crystal	symmetry	case	functional	S vacancy formation energy E_vac at the surface [eV]
4H-SnS₂	-	-	r2SCAN+rVV10	1.76
anorpiment (As₂S₃)	-	-	r2SCAN+rVV10	0.75
S4 Sn3	P2₁/c	element: S	r2SCAN+rVV10	1.08
PbS3	P21/m	-	r2SCAN+rVV10	0.11
La1 P1 S1	Pnma	element: S, face: (0 0 1)	r2SCAN+rVV10	4.25
Ga1 In1 S3	Cmc2₁	-	r2SCAN+rVV10	2.50
SbS2	C2/m	-	r2SCAN+D4	0.16
3R-MoS2	R3m	-	r2SCAN+rVV10	0.90